Crystal	Space group	System	experimental value	Functional	Remark	Result
Li2MnF4	Cmmm	+1% biaxial strain in the (001) plane	-	PBE+U	-	largest atomic spin magnetic moment 4.688 Bohr magnetons
monoclinic Fe$_{4}$LuSrO$_{7}$	Cc	-	-	DFT (r2SCAN)	-	largest atomic spin magnetic moment 3.880 Bohr magnetons
hexagonal Co$_{2}$LuB	P6$_{2}$22	-	-	DFT-PBE	-	largest atomic spin magnetic moment 0.000 Bohr magnetons
MnSe	R-3m	-	-	PBEsol+U	-	largest atomic spin magnetic moment 4.513 Bohr magnetons
GdYPt2Pb2	R3m	-	-	LAK	-	largest atomic spin magnetic moment 6.925 Bohr magnetons
Ba4AlFeNb2O12	Amm2	+3% uniaxial strain along [010]	-	DFT-PBE	-	largest atomic spin magnetic moment 3.912 Bohr magnetons; energy difference ΔE with respect to the unstrained lattice 6.936 meV per atom; uniaxial stress σ (positive in tension) 5.453 GPa
tetragonal Al$_{8}$V$_{4}$Y	I4/mmm	-	-	DFT-PBE	-	largest atomic spin magnetic moment 0.000 Bohr magnetons
orthorhombic vanadium(IV) oxide	Pnma	-	-	DFT (r2SCAN)	-	largest atomic spin magnetic moment 1.108 Bohr magnetons
Gd2Ti2O5S2	I4/mmm	-	-	PBE+U	-	largest atomic spin magnetic moment 6.860 Bohr magnetons
trigonal Al$_{2}$Cr$_{2}$Rb$_{2}$O$_{7}$	P-3m1	-	-	DFT (r2SCAN)	-	largest atomic spin magnetic moment 2.790 Bohr magnetons
cubic magnesium chromite	Fd-3m	-	ordered moment 2.63 μB (for Cr, 4.2 K)	DFT-PBEsol	not the ground state	largest atomic spin magnetic moment 2.835 Bohr magnetons
rhombohedral FeB$_{2}$N$_{3}$	R32	-	-	rev-vdW-DF2	-	largest atomic spin magnetic moment 0.693 Bohr magnetons
alpha-HFeO$_{2}$	-	-	ordered moment 3.8 μB (goethite, for Fe)	WC	-	largest atomic spin magnetic moment 3.616 Bohr magnetons
rhombohedral chromic fluoride	R-3c	+1.2% biaxial strain in the (0001) plane	unstrained CrF3 (rhombohedral VF3 type, R-3c): ordered moment 3 μB (for Cr, neutron diffraction)	DFT-PBEsol	-	largest atomic spin magnetic moment 2.374 Bohr magnetons; energy difference ΔE with respect to the unstrained lattice 0.523 meV per atom; mean biaxial stress (tension positive) 0.636 GPa
cubic NaMoCs$_{2}$F$_{6}$	Fm-3m	-	-	optB86b-vdW	-	largest atomic spin magnetic moment 2.597 Bohr magnetons
monoclinic manganese diiodide	C2/m	+3.6% uniaxial strain along [010], other dimensions held	unstrained MnI2 (trigonal, P-3m1): ordered moment 4.6 μB (for Mn, 1.3 K)	rev-vdW-DF2	-	largest atomic spin magnetic moment 4.314 Bohr magnetons; energy difference ΔE with respect to the unstrained lattice 5.973 meV per atom; uniaxial stress σ (positive in tension) 1.587 GPa